* tetragonal TaRu, partner: MgO(001): DFT-PBEsol work of adhesion to MgO(001) by PBEsol 2.23 J/m², wetting ratio with MgO(001) by PBEsol 0.35
* Ti$_3$Ge$_2$ (space group P4/mbm, #127), partner: MgO(001), face: (0 0 1): DFT-PBEsol work of adhesion to MgO(001) by PBEsol 1.72 J/m², wetting ratio with MgO(001) by PBEsol 0.35